Compound & Space group & System & Theory & Remark & Result \\
\hline
Cd4 Se5 Te1 Zn2 & Cm & neutral Zn vacancy ($\mathrm{V_{Zn}}$) (next to 3 Se and 1 Te), cell size N$_{atoms}$ = 36 & BLYP & doubtful: the moment doesn't fit the electron count, so bands are partly filled on this k-mesh & cell spin magnetic moment 1.036 Bohr magnetons; max. atomic spin moment m$_s$ 0.223 Bohr magnetons \\
Ca1 O1 S1 Zn1 & P6$_3$mc & (11$\bar{2}$0) facet, 3.7 Å thick film & DFT-PBEsol & - & CBM depth below vacuum 2.4 eV \\
Ca5 Mg1 S6 & C2/m & (010) facet, 17.7 Å thick film & TASK & - & VBM depth below vacuum 4.4 eV \\
B4 Sr1 Ti1 & Cmmm & - & PBEsol+DMFT & - & largest long-lived d-shell local moment in the paramagnetic state 0.036 Bohr magnetons; max. instantaneous d moment 1.516 Bohr magnetons; quasiparticle mass renormalisation 1.036 \\